Computed values

PBEsol at r²SCAN's lattice predicts that a complex of interstitial hydrogen and an oxygen vacancy in magnesium oxide (Fm-3m, #225) (charge +1, Oh symmetry) (remark: the H fills the vacancy) has a mean H–Mg distance (defect H to 6 Mg neighbours) of 2.197 Å.